r2SCAN+rVV10 run on SrCa2Bi2 (space group P-3m1, no. 164) finished: elastic tensor component C11 = 56.5 GPa, elastic tensor component C12 = 24.7 GPa, elastic tensor component C13 = 22.4 GPa, elastic tensor component C33 = 36.3 GPa, elastic tensor component C44 = 24.6 GPa, elastic tensor component C14 = -0.7 GPa